Simulation summary

| crystal | symmetry | system | theory | remark | result |
|---|---|---|---|---|---|
| freestanding (100)-oriented cubic Fm-3m ZrO2 thin film with a thickness of 2 cation layers | - | both faces clean, not allowed to lower its symmetry | one-shot HSE06 on r2SCAN+rVV10 orbitals and geometries | not checked against measurements; keeps its phase only while its symmetry is held | surface energy (mean of both faces) 2.78 J/m²; energy relative to the bulk monoclinic (P21/c) phase 2414.1 meV per cation |
| Ga2O3 in the amorphous phase | - | Ga atom (bonded to 4 O; 3.03 Å from the defect) at an O vacancy holding one H (charge +1; as H on metal; the missing O was bonded to 3 Ga; nearest metals Ga at 1.8 Å, Ga at 2.0 Å, Ga at 2.3 Å, Ga at 3.1 Å and Ga at 3.2 Å) | HSE06 on r2SCAN geometries | such values missed their lab check; a learned potential made the glass | quadrupole coupling C_Q of ⁷¹Ga 12.8 MHz |
| amorphous indium gallium zinc oxide with an atomic ratio of In:Ga:Zn = 3:1:1 | - | O atom (neighbours Ga at 1.88 Å (which has 4 O), In at 2.10 Å (4 O), In at 2.12 Å (5 O); 2.56 Å from the defect) at an O vacancy (charge +2; the missing O was bonded to 3 In; nearest metals In at 2.6 Å, In at 2.6 Å, In at 2.7 Å, In at 3.1 Å and In at 3.5 Å), spectral broadening 1 eV, measured ZnO peak used as the energy calibration standard | r2SCAN with a full core hole | such values missed their lab check; a learned potential made the glass | onset of the O K-edge absorption (where the cross-section reaches 0.25 Mb) 531.71 eV; centroid of the O K-edge absorption (over 528 to 548 eV) 538.28 eV; peak energy of the O K-edge absorption (1st of 4 peaks) 533.1 eV; peak energy of the O K-edge absorption (2nd of 4 peaks) 539.9 eV; peak energy of the O K-edge absorption (3rd of 4 peaks) 542.1 eV; peak energy of the O K-edge absorption (4th of 4 peaks) 545.3 eV |
| TiN | Fm-3m | interstitial Co | optB86b-vdW on r2SCAN geometries | not checked against measurements | solution energy (against bulk Co) 5.87 eV |
| bare anatase TiO2(101) | - | etch step COF2(g) → COF (on 1 O and 1 Ti) + F (on 1 Ti) (COF2 breaking its C-F bond), 1.16 nm² cell | RPBE//r2SCAN+rVV10 | not checked against measurements | adsorption energy before reaction (negative if bound) 0.04 eV; reaction energy (from the separated reactants to the product) -0.83 eV |
| the reactant complex of the gas-phase protolysis TiF4 + HN(CH3)2 → Ti(N(CH3)2)F3 + HF | - | singlet | r2SCAN-D4//ωB97X-D3(BJ) | not checked against measurements | enthalpy at 298 K relative to the separated reactants -93.5 kJ/mol |
| Br substituting for Se in free-standing monolayer 2H-MoSe2 | - | - | rev-vdW-DF2 | not checked against measurements | formation energy when neutral (from solid Br and solid Se) 1.44 eV |
| NEt3 adsorbed on Mo(110), with half a layer of O in threefold hollows (2×1) | - | intact molecule, surface coverage 0.89 nm^-2 | r2SCAN+rVV10 | - | net Bader charge on the adsorbate 0.09 e; work function change on adsorption -0.95 eV |
| hydroxylated monoclinic HfO2(001) surface with a bridging OH density of 7.6 nm⁻² | - | reaction O-H* + O-HfCl3* → (O)2HfCl2* + HCl (later ligand exchange; following O-H* + HfCl4 → O-HfCl3* + HCl; the grafted Hf is bonded to two O and one OH of the surface; one surface proton has also moved), surface supercell of 1.06 nm² | ωB97M-V//r2SCAN+rVV10 | r2SCAN+rVV10 missed its lab check on barriers; may be largely strain; the saddle may be that of another motion | activation barrier 1.57 eV; reverse barrier (from an intermediate) 0.75 eV; overall barrier (largest rise from any state to a later one, desorption included) 1.99 eV |
| amorphous oxide of In and Zn in the atomic ratio 1:2 | - | Zn atom (bonded to 5 O; 3.29 Å from the defect) at interstitial H (charge +1; as a hydroxyl; nearest metals Zn at 2.5 Å, Zn at 2.6 Å, In at 2.6 Å, In at 2.6 Å and Zn at 2.8 Å) | r²SCAN | such values missed their lab check; a learned potential made the glass | quadrupole coupling C_Q of ⁶⁷Zn -17.6 MHz; field-gradient asymmetry η 0.17 |
| MoOCl4 + SiH3 → MoOCl3 + SiH3Cl reaction with all species adsorbed on Si-terminated Mo5Si3(110) | - | - | harmonic transition-state theory on rev-vdW-DF2 | this method missed its lab check on barriers; further bonds break past the saddle | log10 of the forward rate constant in s⁻¹ (200 °C, per site at unit coverages) -4.2; log10 of the forward rate constant in s⁻¹ (300 °C, per site at unit coverages) -1.1; log10 of the forward rate constant in s⁻¹ (400 °C, per site at unit coverages) 1.1 |
| gas-phase reaction Ge(CF3)Cl3 → GeCl3 + CF3 | - | - | a collision-limit estimate on ωB97M(2)//PBE0-D3(BJ) | not checked against measurements | log10 of an upper bound on the high-pressure rate constant in s⁻¹ (200 °C) -12.5; log10 of an upper bound on the high-pressure rate constant in s⁻¹ (300 °C) -6.9; log10 of an upper bound on the high-pressure rate constant in s⁻¹ (400 °C) -3.0 |
| Al-substituted SiGe (F-43m, 3.7% Al occupancy on the Ge site, 8.7×10²⁰ cm⁻³) | - | ordered alloy phase, periodic dopants in the neutral charge state, undoped r2SCAN lattice vectors, spin-orbit effects omitted | LAK on r2SCAN geometries | not checked against measurements | Fermi level below the valence band edge (undoped host with as many holes in jellium) 0.320 eV |
| a shorted capacitor of tetragonal (P4mm) PbTiO3 (001) between Pt(001) electrodes | - | 17 cation planes thick, ending in PbO, fcc Pt strained to fit the film, single domain, with Ba in place of all the outermost cations at its top interface, polarized away from the top interface | RPBE on r2SCAN+rVV10 geometries | not checked against measurements; an interface reacted | out-of-plane electric field in the film (negative if it opposes the polarization) -1.7 MV/cm |
| Sr/Zr co-substituted wurtzite AlN with cation-site fractions of 4.17% Sr and 4.17% Zr | - | fully relaxed, single Al44Sr2Zr2N48 SQS, single domain | DFT-LDA | not checked against measurements | elastic constant C11 345 GPa; elastic constant C12 142 GPa; elastic constant C13 119 GPa; elastic constant C33 317 GPa; elastic constant C44 101 GPa |
| zinc-blende gallium arsenide | F-43m, #216 | P substitutional on Ga, defect charge +2, concentration 1e20 cm⁻³, carrier-phonon scattering not included | HSE06 (partly with r2SCAN force constants) + T-matrix and Boltzmann transport | the same calculation in r2SCAN missed its lab check on dopants that give free carriers; the defect's scattering is probably a little low | mean phonon-defect scattering rate from the force-constant change alone (0.5 THz) 0.0039 ns⁻¹; mean phonon-defect scattering rate from the force-constant change alone (1 THz) 0.069 ns⁻¹; mean phonon-defect scattering rate from the force-constant change alone (1.5 THz) 0.62 ns⁻¹; mean phonon-defect scattering rate from the force-constant change alone (2 THz) 10 ns⁻¹; mean phonon-defect scattering rate from the force-constant change alone (3 THz) 34 ns⁻¹; mean phonon-defect scattering rate from the force-constant change alone (4 THz) 11 ns⁻¹ |
| gaseous Ga(OiPr)2⁻ | - | singlet, anion of: diisopropoxogallium | ωB97X-D3(BJ) | - | Hirshfeld charge on the Ga atom -0.03 e; least positive Hirshfeld charge on one isopropoxo ligand -0.50 e; most positive Hirshfeld charge on one isopropoxo ligand -0.47 e |
| low-density amorphous InGaZnO4 (5.24 g/cm³) | - | O atom (of a hydroxyl; neighbours Zn at 1.97 Å (which has 5 O), In at 2.14 Å (6 O); H at 0.978 Å; 0.98 Å from the defect) at interstitial H (charge -1; as a hydroxyl; nearest metals Zn at 2.5 Å, In at 2.7 Å, In at 2.9 Å, Zn at 3.0 Å and In at 3.4 Å) | r2SCAN ΔSCF | a learned potential made the glass; the structure isn't a minimum in HSE06; it may ionize in a larger cell; metals trap two of the electrons, and in HSE06 such forms are almost never as stable as charge +1; without the cell's charged background, about 0.2 eV higher per unit of positive charge | core-level O 1s binding-energy shift (relative to its element's mean in the defect-free film) 0.05 eV |
| orthorhombic Sr3In11 | Immm, #71 | r2SCAN-relaxed structure, a < b < c | HSE | - | product ρλ of resistivity and mean free path (constant mean free path, along a) 18.7 ×10⁻¹⁶ Ω m²; product ρλ of resistivity and mean free path (constant mean free path, along b) 24.8 ×10⁻¹⁶ Ω m²; product ρλ of resistivity and mean free path (constant mean free path, along c) 20.4 ×10⁻¹⁶ Ω m²; product ρλ of resistivity and mean free path (constant mean free path, from the conductivity's mean over directions) 21.0 ×10⁻¹⁶ Ω m² |
| adsorbate-free Si(100) with tilted dimers in a p(2×2) arrangement | - | band of the Hf-Cl stretch of Cl bonded to Hf (mixed with the motion of the slab's own bonds; the lower in wavenumber of 2 such; one mode per cell) at the reacting site after the step HfCl4 → HfCl3* + Cl*, simulation cell of 1.2 nm² | GGA-PBEsol | the product may have lower forms | mean length of the stretching bonds 2.373 Å |
| amorphous Al2O3 on amorphous In3GaZn2O8 | - | O atom (bonded to 1 Al at 1.74 Å and 2 In at 2.00 to 2.14 Å; 2.2 Å into the amorphous In3GaZn2O8 from the interface) in a stack | r2SCAN ΔSCF on HSE06 geometries | atoms' shifts narrowly missed their lab check; one small model of the interface | core-level O 1s binding-energy shift (relative to the mean line inside the amorphous In3GaZn2O8) -0.27 eV |
| gaseous IrCl(OH) | - | name: chloro(hydroxo)iridium | ωB97X-D3(BJ) | - | Ir-Cl distance 2.193 Å; Ir-O distance 1.876 Å; Cl-Ir-O angle 174 degrees |
| methylated amorphous SiO2 with 2.8 × 10¹⁴ Si-CH3/cm² and 1.4 × 10¹⁴ OH/cm² (SiOCH model) | - | reaction OH* + benzotriazole → C6H4N3* + H2O, cell footprint 1.45 nm², gas pressure set to 10 Pa | transition-state theory on ωB97M-V//r2SCAN+rVV10 | r2SCAN+rVV10 missed its lab check on sticking probabilities; one patch of a glass that a learned potential made; the slab may have a lower form | Arrhenius activation energy of the reaction from the adsorbed state (250 °C) 1.45 eV; log10 of the rate constant of the reaction from the adsorbed state in s⁻¹ (250 °C) -2.3; log10 of the reverse rate constant in s⁻¹ (250 °C) 5.9; log10 of the reaction probability per collision (250 °C) -11.9 |
| Si(110) surface with its remaining dangling bonds terminated by H | - | reaction SiH3CH3(g) → SiH2CH3* + H* (dissociative adsorption) at two bonded surface atoms (bare Ge and bare Ge), surface supercell of 1.25 nm² | r2SCAN+rVV10 | - | zero-point correction to the activation barrier (from the adsorbed state) -0.02 eV; zero-point correction to the transition-state energy (relative to the separated reactants) 0.00 eV; zero-point correction to the adsorption energy before reaction 0.03 eV; zero-point correction to the reaction energy (from the separated reactants to the product) 0.05 eV |